HfO₂ with an interfacial layer of SiO₂ on Si₀.₇₅Ge₀.₂₅(001) strained to match silicon, Si atom (bonded to 3 Si at 2.34 to 2.35 Å and 1 Ge at 2.41 Å; 2.4 Å from the defect's centre; 6.0 Å into the Si0.75Ge0.25 from the Si0.75Ge0.25/SiO2 interface at the channel's lower face) at interstitial H (charge -1; 7.5 Å into the Si0.75Ge0.25 from the Si0.75Ge0.25/SiO2 interface at the channel's lower face) in a stack
functional: PBEsol ΔSCF on HSE06 geometries
remark: atoms' shifts narrowly missed their lab check; one small model of the interface; the alloy is an ordered stand-in; the frozen core made Si's shifts 12% too large in test molecules
ΔBE (Si 2p, same atom, with defect minus without): -0.25 eV
initial-state part of the defect-induced Si 2p BE shift (same atom, with vs. without the defect): -0.24 eV
final-state component of the Si 2p CLS vs. the same atom in the defect-free cell: -0.01 eV

OH/PtSi(011), Si-terminated (axes b < a < c), 1.58 nm² of surface per periodic cell
functional: optB88-vdW//rev-vdW-DF2
remark: not checked against measurements
mean formation energy per adsorbate at 0.6 per nm², against H₂O(g) and H₂(g): -1.52 eV
mean formation energy per adsorbate at 5.1 per nm², against H₂O(g) and H₂(g): -1.59 eV

gaseous OsI3, name: osmium triiodide
functional: PBE0-D3(BJ)//ωB97X-D3(BJ)
spin-state splitting E_sextet − E_quartet (no ZPE): 0.27 eV
electronic spin-state splitting E_doublet − E_quartet: 0.51 eV

Ta in place of one Si atom 2.5 Å below the Si-terminated tetragonal WSi2(112) surface
functional: BEEF-vdW on rescaled rev-vdW-DF2 geometries
remark: the same calculation in rev-vdW-DF2 missed its lab check on pure metals
Ta_Si defect formation energy with chemical potentials from solid Ta and solid Si: 1.28 eV
segregation energy relative to the equivalent site 4.4 Å below the surface (negative if this site is favored): -0.30 eV